Calculated properties

| Compound | Symmetry | Case | Functional | E_form [eV] |
|---|---|---|---|---|
| Sc3SbTe2 | Immm, orthorhombic | neutral scandium vacancy, scandium chemical potential at its upper limit | r²SCAN+rVV10 | 0.8 |
| layered perovskite K2SrTa2O7 | - | neutral oxygen vacancy, oxygen chemical potential at its upper limit | DFT (r2SCAN) | 5.1 |
| sodium aluminum tungstate (NaAlW2O8) | P2/c, monoclinic | neutral aluminum vacancy, aluminum chemical potential at its upper limit | r²SCAN+U | 11.9 |
| YZr2N3 | Immm, orthorhombic | neutral nitrogen vacancy, nitrogen chemical potential at its upper limit | DFT (r2SCAN) | 3.7 |